Simulation summary

r2SCAN+rVV10 predicts that Pnma Cr3C(011) on Cmcm HfGe2(010) has an interface separation energy of 4.05 J/m2, a minimum atom–atom distance between film and substrate of 2.20 angstrom and a Φ(Cr3C) − Φ(HfGe2) of 0.779 eV.

r2SCAN+rVV10 predicts that hexagonal In2Se3(10-10) with a tetragonal Ta5Si3(110) overlayer (remark: this method failed a lab check: work of separation) has an interface separation energy of 2.40 J/m2.

r2SCAN+rVV10 gives orthorhombic BaTiO3(010) with a cubic GaAs(110) overlayer, coincidence cell 3 an interface separation energy of 0.614 J/m2, a minimum atom–atom distance between film and substrate of 1.80 angstrom and an interface dipole potential of 0.444 eV.

r2SCAN+rVV10 predicts that F-43m SiGe(110) on R-3 SbI3(01-12) has an interface separation energy of 0.691 J/m2, a minimum atom–atom distance between film and substrate of 2.47 angstrom and an interface dipole potential of -0.189 eV.

r2SCAN+rVV10 predicts that Pm-3m Ni3Ge(100) on Fm-3m TiC(100) has an interface separation energy of 4.02 J/m2, a minimum atom–atom distance between film and substrate of 2.02 angstrom and a Φ(Ni3Ge) − Φ(TiC) of 0.522 eV.

r2SCAN+rVV10 predicts that perovskite YScO3(100) with a perovskite GdScO3(100) overlayer has an interface separation energy of 3.28 J/m2, a minimum atom–atom distance between film and substrate of 2.09 angstrom and an interface dipole potential of 0.00112 eV.

r2SCAN+rVV10 predicts that the LaI2 homobilayer has a separation work of 0.260 J/m2, a shear stiffness per unit area of 14.8 GPa/nm and a spacing between the closest atomic planes of the two layers of 3.23 angstrom.

r2SCAN+rVV10 gives Fm-3m Ir(100) on I-42d MgGeAs2(001) (remark: this method failed a lab check: work of separation) an interface separation energy of 3.68 J/m2.

r2SCAN+rVV10 gives cubic RbGeI3(110) with a hexagonal WSe2(0001) overlayer an interface separation energy of 0.157 J/m2, a minimum atom–atom distance between film and substrate of 3.65 angstrom and an interface dipole potential of 0.0806 eV.

r2SCAN+rVV10 predicts that β-ZrMo2O8(11-1) with a fergusonite GdNbO4(010) overlayer has an interface separation energy of 1.63 J/m2, a minimum atom–atom distance between film and substrate of 2.13 angstrom and an interface dipole potential of -0.452 eV.

r2SCAN+rVV10 gives hexagonal Mg(0001) with a cubic TmMg(100) overlayer an interface separation energy of 1.66 J/m2, a minimum atom–atom distance between film and substrate of 3.10 angstrom and a Φ(TmMg) − Φ(Mg) of -0.740 eV.

r2SCAN+rVV10 gives tetragonal TiAl3(101) with a tetragonal V5Si3(110) overlayer, coincidence cell 2 an interface separation energy of 3.71 J/m2, a minimum atom–atom distance between film and substrate of 2.37 angstrom and a Φ(V5Si3) − Φ(TiAl3) of 0.271 eV.